| Formula | Symmetry | System | Theory | Remark | Result |
|---|---|---|---|---|---|
| PdPtGe | #156 | (11-20) slab, 8.1 Å thick | r²SCAN | doubtful | average DOS within approximately ±0.2 eV of the Fermi level 0.480 states/eV per atom |
| MgHfAs2 | - | (11-20)-oriented film, about 8 Å thick, orientation given in the ordered crystal's axes, with bismuth in place of the outermost arsenic | GGA-PBEsol | - | average DOS within approximately ±0.2 eV of the Fermi level 0.398 states/eV per atom |
| NbFe4B2 | - | (100)-oriented film, about 8 Å thick, orientation given in the ordered crystal's axes, with ruthenium in place of the outermost iron | HSE | doubtful: the cells may be in different spin or electronic states, so their differences needn't come from the stated change | average DOS within approximately ±0.2 eV of the Fermi level 0.538 states/eV per atom |
| CaCu9Cd2 | - | (100)-oriented film, t ≈ 8 Å, outermost Cd atoms replaced with Zn | GGA-PBEsol | doubtful | average DOS within approximately ±0.2 eV of the Fermi level 0.329 states/eV per atom |
| ruthenium monoboride (RuB) | #194 | (10-10) slab, 12.3 Å thick | HSE | - | average DOS within approximately ±0.2 eV of the Fermi level 0.280 states/eV per atom |
| Au3Cu | #59 | (100) slab, 11.6 Å thick | HSE | doubtful | average DOS within approximately ±0.2 eV of the Fermi level 0.245 states/eV per atom |
| Ni3Ga2Al | #164 | (11-20) slab, 8.1 Å thick | r2SCAN+rVV10 | - | average DOS within approximately ±0.2 eV of the Fermi level 0.493 states/eV per atom |
| Fe2Pt2Ni5 | #12 | - | vdW-DF-cx | - | average DOS within approximately ±0.2 eV of the Fermi level 1.140 states/eV per atom; spin polarization near E_F -68.76 %; max. atomic spin moment m_s 2.833 μ_B |
| V3Mo3Sb2 | #155 | (10-10) slab, 4.1 Å thick | HSE | - | average DOS within approximately ±0.2 eV of the Fermi level 0.534 states/eV per atom |
| Sc2Ni2Si | Immm | - | SOGGA | - | average DOS within approximately ±0.2 eV of the Fermi level 0.805 states/eV per atom |
| AgCu2Al | #59 | - | HSE | - | average DOS within approximately ±0.2 eV of the Fermi level 0.274 states/eV per atom |
| YIrBi | #189 | (10-10) slab, 19.7 Å thick | r2SCAN+SOC | - | average DOS within approximately ±0.2 eV of the Fermi level 0.469 states/eV per atom |
| Y5TiN6 | #12 | (010) slab, 10.1 Å thick | GGA-PBEsol | - | average DOS within approximately ±0.2 eV of the Fermi level 0.269 states/eV per atom |
| ordered Zr0.5Ti0.5N | #141 | (001) slab, 4.4 Å thick | r²SCAN | - | average DOS within approximately ±0.2 eV of the Fermi level 0.540 states/eV per atom |
| Hf2S3 | - | (010) film, about 11 Å thick | r²SCAN | - | average DOS within approximately ±0.2 eV of the Fermi level 0.399 states/eV per atom |
| Ni2CuAl | #139 | - | GGA-PBEsol | - | average DOS within approximately ±0.2 eV of the Fermi level 0.329 states/eV per atom; average electron speed at the Fermi level 6.687 10⁵ m/s; arithmetic mean of the Voigt and Reuss shear moduli 79.57 GPa; Hill-averaged Young's modulus 209.2 GPa; elastic constant C11 274.4 GPa; elastic constant C12 120.5 GPa |
| MoCoNi2 | - | (001)-oriented film, thickness ≈ 8 Å, indexed as {0001} in the underlying hexagonal cell, Pt substituted for the outermost Co | GGA-PBEsol | - | average DOS within approximately ±0.2 eV of the Fermi level 0.802 states/eV per atom |
| Zr2Co2Sn | Cmmm | (100) surface, 3.9 Å film | v2-sregTM | - | average DOS within approximately ±0.2 eV of the Fermi level 0.945 states/eV per atom |
| VPtSe3Te | #6 | - | TM | - | average DOS within approximately ±0.2 eV of the Fermi level 0.163 states/eV per atom; spin polarization near E_F 22.10 %; max. atomic spin moment m_s 1.182 μ_B |
| Ag5Al3 | #12 | (100) slab, 4.6 Å thick | GGA-PBEsol | - | average DOS within approximately ±0.2 eV of the Fermi level 0.365 states/eV per atom |
| IrCoPtAl | #99 | (110) slab, 3.9 Å thick | SCAN+rVV10 | - | average DOS within approximately ±0.2 eV of the Fermi level 0.823 states/eV per atom; max. atomic spin moment m_s 2.036 μ_B |
| ZrRhGe | #62 | (010) slab, 6.0 Å thick | GGA-PBEsol | doubtful: the cells may differ in a second way, such as a distortion that only some of them made, so their differences needn't come from the stated change | average DOS within approximately ±0.2 eV of the Fermi level 0.654 states/eV per atom |
| NiTeS2 | R-3m | (11-20) surface, 6.8 Å film | r²SCAN | - | average DOS within approximately ±0.2 eV of the Fermi level 0.643 states/eV per atom |
| CaRuCuSi2 | #119 | - | r²SCAN | - | average DOS within approximately ±0.2 eV of the Fermi level 0.521 states/eV per atom |
| NbIr3 | Pm-3m | - | SCAN+rVV10 | - | average DOS within approximately ±0.2 eV of the Fermi level 0.337 states/eV per atom; average electron speed at the Fermi level 6.513 10⁵ m/s |
| Ru4Ni3 | - | (100)-oriented film, ~8 Å slab cut parallel to {221} of the cubic parent structure, with Rh occupying the outermost Ru sites | r²SCAN | - | average DOS within approximately ±0.2 eV of the Fermi level 1.406 states/eV per atom |
| ZrInSn | #63 | (001) slab, 8.3 Å thick | HSEsol | - | average DOS within approximately ±0.2 eV of the Fermi level 0.599 states/eV per atom |
| AuSn4 | - | (010)-oriented film, t ≈ 12 Å, outermost Sn atoms replaced with Ge | r²SCAN | doubtful | average DOS within approximately ±0.2 eV of the Fermi level 0.449 states/eV per atom |
| PdCuSn | #139 | (001) slab, 20.3 Å thick | HSEsol | doubtful | average DOS within approximately ±0.2 eV of the Fermi level 0.349 states/eV per atom |
| iron hemiboride (Fe2B) | #140 | (100) slab, 10.0 Å thick | r²SCAN | - | average DOS within approximately ±0.2 eV of the Fermi level 0.450 states/eV per atom; spin polarization near E_F -49.70 %; max. atomic spin moment m_s 2.880 μ_B |
| Mg3Au2Zn4 | #12 | - | N12 | - | average DOS within approximately ±0.2 eV of the Fermi level 0.321 states/eV per atom |
| V5Pd7 | C2/m | (100) surface, 12.2 Å film | HSE | doubtful: the cells may be in different spin or electronic states, so their differences needn't come from the stated change | average DOS within approximately ±0.2 eV of the Fermi level 0.650 states/eV per atom |